Crystal, Space group, Case, Functional, Remark, Result
orthorhombic RhSi, "Pnma, orthorhombic", -, r2SCAN + defect scattering theory, "not checked against measurements; this defect holds the excess only above a site fraction of about 4e-11 at 400 °C; only the initial slope, as a whole at.% may add far less", "residual resistivity per at.% of excess Si (dilute limit, with Si on Rh's site as the compensating defect) 162 μΩ cm"
hydrogen-passivated silicon (001) 2×1 surface at +1.5% strain parallel to the surface, -, "neutral P atom on Si's site, lateral cell area of 2.44 nm²", r2SCAN+rVV10, this method missed its lab check, segregation energy from the ninth atomic layer to the top atomic layer (negative if favourable) 0.03 eV; segregation energy from the ninth atomic layer to the second atomic layer (negative if favourable) -0.10 eV; segregation energy from the ninth atomic layer to the third atomic layer (between the dimer rows) (negative if favourable) 0.24 eV; segregation energy from the ninth atomic layer to the third atomic layer (under a dimer row) (negative if favourable) -0.25 eV; segregation energy from the ninth atomic layer to the fourth atomic layer (between the dimer rows) (negative if favourable) 0.14 eV; segregation energy from the ninth atomic layer to the fourth atomic layer (under a dimer row) (negative if favourable) -0.17 eV
gaseous C2F5I, -, name: pentafluoroiodoethane, ωB97X-D3(BJ), -, least positive Hirshfeld charge on one F atom -0.07 e; most positive Hirshfeld charge on one F atom -0.06 e; least positive Hirshfeld charge on one C atom 0.08 e; most positive Hirshfeld charge on one C atom 0.18 e; Hirshfeld charge on the I atom 0.05 e
gaseous CoCl2(OH), -, name: dichloro(hydroxo)cobalt, ωB97M-V//ωB97X-D3(BJ), -, Co 3d share of the extra electron's orbital in the relaxed anion 91 %; Cl 3p share of the extra electron's orbital in the relaxed anion 5 %; root-mean-square radius of the extra electron's orbital in the relaxed anion 1.0 Å
loss of H⁺ and H2O from [HfCl(OH)(H2O)6]²⁺ to give [HfCl(OH)2(H2O)4]⁺ in aqueous solution, -, -, ωB97M-V/C-PCM//B3LYP-D4 with no outer waters and a literature proton hydration energy, the same calculation in ωB97M-V/SMD missed its lab check, pKa at 25 °C -7.4
the reaction SiFCH3* → CH3* + SiF* on PtSi(011), -, -, non-spin-polarized r2SCAN+rVV10//rev-vdW-DF2 in VASP, the same calculation in rev-vdW-DF2 missed its lab check; these minima needn't be the lowest, forward barrier from the local minimum just before the transition state 1.125 eV; reverse barrier from the local minimum just after the transition state 1.661 eV
B1-phase Al0.67Sc0.33N with Gd occupying 16.7% of cation sites, -, "fully relaxed, single Al24Sc16Gd8N48 SQS", r2SCAN+rVV10, -, mean Bader charge of Al 2.50 e; mean Bader charge of Sc 1.89 e; mean Bader charge of Gd 1.86 e; mean Bader charge of N -2.19 e
perfect crystal of fcc Ir, -, "uniaxial tensile strain perpendicular to (113) at 0 K, no Poisson contraction or shear, minimal cell precluding slip, positive in tension", r²SCAN, -, normal stress (at 0% strain) 0.1 GPa; normal stress (at 3% strain) 17.9 GPa; normal stress (at 6% strain) 31.2 GPa; normal stress (at 9% strain) 40.7 GPa; normal stress (at 12% strain) 47.1 GPa; normal stress (at 15% strain) 50.7 GPa
atomic Cl adsorbed on bare α-Al2O3(1-102), -, coverage 0.82 per nm², rev-vdW-DF2//r2SCAN+rVV10, not checked against measurements, adsorption energy (negative if bound) -1.58 eV; adsorption energy (against half a free Cl2 molecule) -0.16 eV
"aq. H2O2 oxidation of GeH(GeH3)(SiH3)-SiH3 (Ge-Si bond, SiGe cluster model)", -, "stepwise oxidative pathway, 1 M etchant, 3 added explicit waters", ωB97M-V/SMD//B3LYP-D4, "this method missed its lab check; no saddle was found, so a constrained structure stands in for it", "electronic energy of the first transition state relative to the separated reactants (Si-O forms, Ge-Si breaks and 2 H transfers) 66.2 kJ/mol"
"SnO2:Ge (P42/mnm, 4.17% of the Sn sublattice, [Ge] = 1.1×10²¹ cm⁻³)", -, "periodic charge-neutral doping, pristine r2SCAN lattice constants, SOC not included", r²SCAN, not checked against measurements, "band velocity relative to the undoped band's (corrected for the array's band folding, conduction band, at the level that one electron per dopant would reach) 1; spectral weight kept by the unfolded band (conduction band, at the level that one electron per dopant would reach) 99 %; share of the band on Ge (conduction band, at the level that one electron per dopant would reach) 2.6 %; share of the band on the replaced atom before doping (conduction band, at the level that one electron per dopant would reach) 2.2 %"
tetragonal LaAlGe, "I4_1md, tetragonal", DFT-r2SCAN optimised crystal structure, PBEsol + Boltzmann transport with a constant relaxation time, the same calculation in r2SCAN missed its lab check on Hall coefficients for a constant mean free path, ordinary weak-field Hall coefficient at 295 K (negative if electron-like) (field along a) 6.36 ×10⁻¹⁰ m³/C; ordinary weak-field Hall coefficient at 295 K (negative if electron-like) (field along c) 40.6 ×10⁻¹⁰ m³/C; ordinary weak-field Hall coefficient at 295 K (negative if electron-like) (averaged over directions) 17.8 ×10⁻¹⁰ m³/C
"Ge-N cleavage by F⁻(aq) in Ge(OH)3-NH2 (oxidized Ge nitride surface, cluster model)", -, "3 additional explicit water molecules, 1 M etchant, associative mechanism", DLPNO-CCSD(T)/CBS//B3LYP-D4 plus ωB97M-V/SMD solvation, this method missed its lab check, "Gibbs energy barrier at 25 °C (largest rise from the reactants or any minimum reached first) 52.3 kJ/mol; log10 of the Eyring rate per bond in s⁻¹ (25 °C, 1 mol/L of etchant) 3.6"
the reaction MoI2* → MoI* + I* on Mo/N-terminated β-Mo2N(001), -, -, harmonic transition-state theory on RPBE//rev-vdW-DF2, the program warned about an electronic state, log10 of the forward rate constant in s⁻¹ (200 °C) 10.1; log10 of the forward rate constant in s⁻¹ (300 °C) 10.5; log10 of the forward rate constant in s⁻¹ (400 °C) 10.8
the reaction CHCHC* → CHC* + CH* on Si-terminated Mo3Si(110), -, -, RPBE//rev-vdW-DF2, -, activation barrier from the adsorbed reactant 1.73 eV
"amorphous mixed oxide of indium, gallium and zinc in the atomic proportions 4:2:3", -, "O atom (neighbours Ga at 1.83 Å (which has 4 O), In at 2.19 Å (6 O), In at 2.24 Å (6 O), Zn at 2.33 Å (5 O)), quenched structure 3, no defects, broadening of 1 eV, energy axis shifted so the ZnO peak matches experiment", r2SCAN with a full core hole, not checked against measurements; a learned potential made the glass, peak cross-section of the O K-edge absorption (1st of 2 peaks) 1.22 Mb; peak cross-section of the O K-edge absorption (2nd of 2 peaks) 0.87 Mb
pristine (100) surface of TiN, -, "reaction [C6H13S]* + MoO2Cl2 → Cl* + [C6H13S]MoO2Cl at a full inhibitor layer of hexanethiol (bound by HexSH → C6H13S* + ½ H2; 5.6 per nm²), less one molecule per cell,, slab cell with a surface area of 1.78 nm²", optB88-vdW//r2SCAN+rVV10, "not checked against measurements; a lower path may exist; from a constrained structure, not a true saddle; its electronic state is in doubt; the top may be a constrained point on the way into the layer", transition-state energy (relative to the separated reactants) -0.35 eV
bare RuAl(110), -, "surface Ru atom (bonded to H, 6 Al and 4 Ru; level with the adsorbate-free surface's top heavy atom; one of 2 alike) beside intact adsorbed ZrCp(NMe2)3, coverage 1.00 per nm²", r2SCAN ΔSCF on r2SCAN+rVV10 geometries, "its lab check passed, but had no case like this", core-level Ru 3d5/2 binding-energy shift (relative to the substrate's own line) -0.14 eV; initial-state part of the Ru 3d5/2 shift (relative to the substrate's own line) -0.05 eV; final-state (screening) part of the Ru 3d5/2 shift (relative to the substrate's own line) -0.09 eV
organosilicate glass (SiCOH) with CH3/Si = 2/3 (Si27C18O45H54 model), -, "reaction Si-O + H2S → Si-SH + H-O of one molecule with one Si-O bond, on average for 3 bonds taken as representative", r2SCAN+rVV10, "barely checked against measurements; the glass is a bond-switching model; probably about 0.2 eV too low, to judge by coupled cluster on molecules", transition-state energy (relative to the free gas and the empty glass) 1.89 eV; activation barrier (from the molecule's lowest state beside the bond) 2.14 eV
POF3⁻(g) → PF3(g) + O⁻(g), -, -, ωB97M-V//ωB97X-D3(BJ), not checked against measurements, dissociation energy at 0 K 4.11 eV
"model Ru native oxide: disordered RuO2 overlayer on Ru(0001), 3.8 OH per nm²", -, "reaction Ru(tmm)(CO)3 → Ru(tmm)(CO)2* + CO (Ru(tmm)(CO)3 = tricarbonyl(trimethylenemethane)ruthenium) at a full inhibitor layer of acetic acid (bound by AcOH + OH* → C2H3O2* + H2O; 3.8 per nm²), less one molecule per cell,, in-plane cell area 1.57 nm², pressure of the gas 10 Pa", transition-state theory on optB88-vdW//r2SCAN+rVV10, "not checked against measurements; from a constrained structure, not a true saddle; its electronic state is in doubt; one patch of a glass that a learned potential made; the reference layer relaxed to a lower form; the true top may be higher; with estimated vibrations", "log10 of the net rate per site in s⁻¹, ignoring competing reactions (150 °C) -7.9; log10 of the net rate per site in s⁻¹, ignoring competing reactions (250 °C) -6.6; log10 of the net rate per site in s⁻¹, ignoring competing reactions (350 °C) -5.7"
the Σ3 (22-1)/(001)[1-10] asymmetric tilt grain boundary in bcc Ta, -, -, r²SCAN, not checked against measurements, "work of separation to the crystal's plain, relaxed faces 4.63 J/m²; work of cleaving the perfect crystal on the boundary's planes 5.54 J/m²"
3C-SiC, F-43m, "Cr on C's site, charge +1, 3 unpaired electrons, Cr relaxed off the site, like an interstitial beside a vacancy, no free-carrier scattering, 1e20 defects/cm³", r2SCAN + T-matrix and Boltzmann transport, this method missed its lab check on dopants that give free carriers; the defect's scattering is probably a little low; leaves out scattering by the defect's spin or reorientation, mean phonon-defect scattering rate from the force-constant change alone (2 THz) 0.48 ns⁻¹; mean phonon-defect scattering rate from the force-constant change alone (3 THz) 3.4 ns⁻¹; mean phonon-defect scattering rate from the force-constant change alone (4 THz) 21 ns⁻¹; mean phonon-defect scattering rate from the force-constant change alone (6 THz) 130 ns⁻¹; mean phonon-defect scattering rate from the force-constant change alone (8 THz) 190 ns⁻¹; mean phonon-defect scattering rate from the force-constant change alone (12 THz) 140 ns⁻¹
polar orthorhombic HfO2 with Si substituting for 3.12% of the cations, -, "0 GPa, Hf31SiO64 quasirandom supercell, single configuration, single domain, 1-axis on the long axis, 3-axis on the polarization vector as defined from cubic fluorite", r²SCAN, not checked against measurements, "piezoelectric constant d33 -1.9 pm/V; piezoelectric constant d31 -6.0 pm/V; piezoelectric constant d32 -1.4 pm/V; piezoelectric constant d15 -7.0 pm/V; piezoelectric constant d24 10.4 pm/V; piezoelectric constant d33,f of a clamped film (along c) -3.67 pm/V"